Simulation summary

1. LaFe₃Ge₂ [P6₃/mmc], neutral N interstitial (Nᵢ), 36-atom simulation cell: DFT-r2SCAN largest atomic shift in the host crystal 0.160 Å
2. Ba₂Sr₇ [P3̄m1], neutral Ba self-interstitial (Baᵢ), 36-atom simulation cell: DFT-r2SCAN largest atomic shift in the host crystal 1.571 Å
3. Cs2NaNbOF5 [I4mm], neutral Na interstitial, 30-atom cell: DFT-r2SCAN largest atomic shift in the host crystal 0.605 Å
4. Fe₄IrCoSi₂ [P4̄m2], neutral Ir vacancy (V_Ir), 32-atom simulation cell: DFT-r2SCAN largest atomic shift in the host crystal 0.168 Å
5. KMo6S8 [R-3], neutral O interstitial, 30-atom cell: DFT-r2SCAN largest atomic shift in the host crystal 0.309 Å
6. VTaO4 [P2/c], neutral O interstitial, 24-atom cell: DFT-r2SCAN largest atomic shift in the host crystal 0.515 Å
7. PdNb₂S₆ [C2/m], neutral Pd self-interstitial (Pdᵢ), 27-atom simulation cell: r2SCAN+rVV10 largest atomic shift in the host crystal 0.068 Å
8. Ga5Al3P5As3 [P1], neutral F interstitial, 32-atom cell: DFT-r2SCAN largest atomic shift in the host crystal 0.305 Å
9. GaPO2S2 [P1], neutral Cu interstitial, 36-atom cell: DFT-HSE06 largest atomic shift in the host crystal 0.732 Å
10. c-Hf₃N₄, neutral N self-interstitial (Nᵢ), 28-atom simulation cell: DFT-r2SCAN largest atomic shift in the host crystal 0.739 Å
11. Pt₂NiAl₃ [R3m], neutral Al self-interstitial (Alᵢ), 24-atom simulation cell: DFT-r2SCAN largest atomic shift in the host crystal 2.341 Å
12. La₄SbN₂ [P2₁/m], neutral La vacancy (V_La) (16-fold site), 28-atom simulation cell: DFT-r2SCAN largest atomic shift in the host crystal 0.376 Å
13. Zr₄SiC₂ [P2₁/m], neutral Zr vacancy (V_Zr) (16-fold site), 28-atom simulation cell: DFT-r2SCAN largest atomic shift in the host crystal 0.203 Å
14. RbGeVCl₆ [P312], neutral Cl self-interstitial (Clᵢ), 27-atom simulation cell: DFT-r2SCAN largest atomic shift in the host crystal 0.873 Å
15. SnSi₇C₂Ge₆ [Imm2], neutral Cu interstitial (Cuᵢ), 32-atom simulation cell: DFT-r2SCAN largest atomic shift in the host crystal 1.448 Å
16. Hf₃TiSe₈ [P3̄m1], neutral Ti self-interstitial (Tiᵢ), 36-atom simulation cell: r2SCAN+D3(BJ) largest atomic shift in the host crystal 0.126 Å